Simulation summary

[HSE06] Sn2CN4 (Aea2), -1.2% [001] uniaxial strain: calculated smallest direct gap = 3.069 eV
[optB86b-vdW] SnRu2Cr (R-3m): net magnetic moment μ = 0.00 μB per atom
[r2SCAN] NiRh2HgC (P4/mmm): volume per atom = 13.0 Å^3/atom
[r2SCAN+D3(BJ)] InLi2CaS4 (I-42m), cell parameters taken from CaAg2InS4: DOS within ~0.2 eV of EF = 0.912 states/eV per atom
[LDA] GeCl2 (Pnma): highest zone-center phonon frequency of the computed cell = 451.3 cm^-1
[HSE06] B2NP (I-42d): calculated bandgap = 3.43 eV
[r2SCAN+D3(BJ)] BiAs3S6 (Pmc21): theoretical density = 4.542 g/cc, ⟨dNN⟩ = 2.353 Å, length of lattice vector a = 3.640 Å, b = 10.93 Å, lattice parameter c = 11.51 Å, average distance between As and its 3 nearest neighbours = 2.387 Å
[PBEsol] InScY2N4 (Pmmm) (remark: doubtful): εs = 143.1
[HSE06] AlGa4As3Sb2 (R3m): heat of formation = -0.37 eV atom⁻¹
[LAK] RbHI2 (C2/c) (remark: doubtful: it includes the strain energy of another functional's geometry): heat of formation = -0.96 eV atom⁻¹
[PBEsol] Pt2TiGe3 (Pm): polycrystalline longitudinal sound velocity = 4.097 km/s, aggregate shear-wave velocity VS = 1.969 km/s, θD from elastic constants = 258.8 K
[WC] Ta3B2S (P63/mmc): DOS within ~0.4 eV of EF = 0.333 states/eV per atom